a free-standing (100) film of 6 cation layers cut from polar orthorhombic (Pca21) ZrO2, polar axis c, 1×2 cell, bare, doped with 2 Lu for Zr and 1 O vacancy per 51 Å² cell, dopants in the second cation layer by r²SCAN on r²SCAN+rVV10 geometries (remark: the same calculation in r2SCAN+rVV10 missed its lab check; the doped film is only metastable; the doped film is only metastable with the dopants in the middle; includes a rearrangement of a face with the dopants in the middle) -> segregation energy of lutetium relative to the middle of the film, negative if favourable -0.077 eV per Lu